Computed values

## tetragonal Ta3Ru5B2 (space group P4/mbm)
GGA-PBE results
remark: doubtful: the k-mesh, or the interpolation on it, may be too coarse
lattice constant c: 3.007 Å
density: 13.23 g/cm³
mean distance to the nearest neighbour: 2.337 Å
shortest distance from B to its first shell of neighbours: 2.185 Å
longest distance from B to its first shell of neighbours: 2.210 Å